Calculated properties

Within DFT-HSE06, a P_{O} center in rock-salt MgO (net spin 0 μB at charge +3 and 1 μB at charge +2) (remark: it has rearranged away from the named sites; one charge is never the lowest (negative U)) is found to have a (+3/+2) CTL above the VBM of 2.48 eV and a (+3/+2) CTL below the CBM of 4.06 eV. Within DFT-HSE06, an adatom of Fe on free-standing monolayer 2H-MoS2 (remark: the carrier is lower when delocalised; such values missed their lab check) is found to have a (0/-1) CTL above the VBM of 2.69 eV, a (0/-1) CTL below the CBM of -0.47 eV and an absolute (0/-1) transition level (vacuum level = 0) of -3.69 eV. The (N_{O} + C_{O}) complex in m-ZrO2 (in its lowest form at each charge) was studied in DD-r2SCAN (remark: its two charges lie on unlike sites or axes; not checked against measurements), where its (+2/+1) CTL above the VBM equals 3.65 eV, its dε(+2/+1)/dP, referenced to the VBM equals 6 meV/GPa and its pressure derivative of the (+2/+1) level depth below the conduction-band minimum equals -4 meV/GPa. Within DD-r2SCAN, Zn on Si's site in zinc-blende SiGe in F-43m (an ordered alloy, in its lowest form at each charge) (remark: not checked against measurements) is found to have a (0/-1) CTL above the VBM of 0.14 eV, a dε(0/-1)/dP, referenced to the VBM of -2 meV/GPa and a pressure derivative of the (0/-1) level depth below the conduction-band minimum of -15 meV/GPa. A N_{O} center in monoclinic HfO2 in P21/c, No. 14 (on the O site with 3 Hf neighbours at a mean 2.08 Å, net spin 0 μB at charge +1 and 1 μB at charge 0) was studied in DD-r2SCAN (remark: one charge is never the lowest (negative U)), where its (+1/0) CTL above the VBM equals 1.94 eV and its (+1/0) CTL below the CBM equals 4.64 eV. An Y_{Mo} center in alpha-MoTe2 was studied in r2SCAN+rVV10 with HSE06 band edges (remark: the carriers may be the host's own; less sure for a partly filled d or f shell; this method missed its lab check), where its (0/-1) CTL above the VBM equals 0.47 eV, its (0/-1) CTL below the CBM equals 0.72 eV, its (-1/-2) CTL above the VBM equals 0.80 eV and its (-1/-2) CTL below the CBM equals 0.39 eV. Within DFT-HSE06, a Si_{i} center in α-quartz SiO2 in P3221, No. 154 (in its lowest form at each charge) (remark: a doubtful state; not checked against measurements) is found to have a (+2/+1) CTL above the VBM of 3.82 eV. an intralayer Cl interstitial in free-standing monolayer BiOCl was studied in r2SCAN+rVV10 (remark: the same atoms are lower as another defect; such values missed their lab check), where its (+2/+1) CTL above the VBM equals -0.22 eV, its (+2/+1) CTL below the CBM equals 3.42 eV, its absolute (+2/+1) transition level (vacuum level = 0) equals -7.94 eV, its (+1/0) CTL above the VBM equals 2.18 eV, its (+1/0) CTL below the CBM equals 1.01 eV and its absolute (+1/0) transition level (vacuum level = 0) equals -5.53 eV. Within DD-r2SCAN, a Cd_{Si} center in diamond cubic Si (in its lowest form at each charge) (remark: the spin is unsure) is found to have a (+1/0) CTL above the VBM of 0.20 eV, a dε(+1/0)/dP, referenced to the VBM of -5 meV/GPa and a pressure derivative of the (+1/0) level depth below the conduction-band minimum of -12 meV/GPa. An Au_{Si} center in ZrSiO4 in I41/amd, No. 141 was studied in G0W0@r2SCAN + r2SCAN relaxation energies (remark: spin-orbit coupling matters here, and is left out; less sure for a partly filled d or f shell; the host's gap may be too narrow; not converged with the cell's size; not checked against measurements), where its (+1/0) CTL above the VBM equals 1.39 eV, its (0/-1) CTL above the VBM equals 2.27 eV, its (-1/-2) CTL above the VBM equals 3.67 eV and its (-2/-3) CTL above the VBM equals 4.24 eV. Within DFT-HSE06, interstitial Ru in wurtzite GaN in P63mc (remark: a lower state may be missing; less sure for a partly filled d or f shell; the host's gap may be too narrow; this method missed its lab check) is found to have a (+2/0) CTL above the VBM of 2.56 eV and a (+2/0) CTL below the CBM of 0.65 eV. Within DFT-r2SCAN, O on N's site in BN in F-43m (in its lowest form at each charge) (remark: not checked against measurements) is found to have a (+1/-1) CTL above the VBM of 4.80 eV, a dε(+1/-1)/dP, referenced to the VBM of 13 meV/GPa and a pressure derivative of the (+1/-1) level depth below the conduction-band minimum of -10 meV/GPa. Within r2SCAN with HSE06 band edges + a hydrogenic model with r2SCAN's band mass, a B_{i} center in cubic In2O3 (remark: a lower state may be missing; an unsure finite-size correction; the host's gap may be too narrow) is found to have a (+3/+2) CTL above the VBM of 2.38 eV and a (+3/+2) CTL below the CBM of 0.23 eV. Within dielectric-dependent range-separated hybrid r2SCAN, phosphorus adatom on a free-standing trigonal-prismatic (2H) WSe2 monolayer (remark: the same atoms are lower as another defect; such values missed their lab check) is found to have a (+1/0) CTL above the VBM of 0.48 eV, a (+1/0) CTL below the CBM of 2.10 eV, an absolute (+1/0) transition level (vacuum level = 0) of -5.29 eV, a (0/-1) CTL above the VBM of 1.98 eV, a (0/-1) CTL below the CBM of 0.60 eV and an absolute (0/-1) transition level (vacuum level = 0) of -3.79 eV. Within r2SCAN with HSE06 band edges, a Si_{O} center in ordered PbZr0.5Ti0.5O3 in R3m, No. 160 (on the 9b site with 1 Ti + 1 Zr neighbours at a mean 2.05 Å) (remark: the host's gap is unsure) is found to have a (+4/+2) CTL above the VBM of 2.83 eV, a (+4/+2) CTL below the CBM of 1.05 eV, a (+2/-2) CTL above the VBM of 2.97 eV and a (+2/-2) CTL below the CBM of 0.91 eV. Sb_Sn in free-standing puckered monolayer SnSe was studied in dielectric-dependent range-separated hybrid r2SCAN (remark: one charge is never the lowest in HSE06 (negative U); such values missed their lab check), where its (+1/0) CTL above the VBM equals 1.42 eV, its (+1/0) CTL below the CBM equals 0.77 eV, its absolute (+1/0) transition level (vacuum level = 0) equals -3.67 eV, its (0/-1) CTL above the VBM equals 1.12 eV, its (0/-1) CTL below the CBM equals 1.07 eV and its absolute (0/-1) transition level (vacuum level = 0) equals -3.96 eV.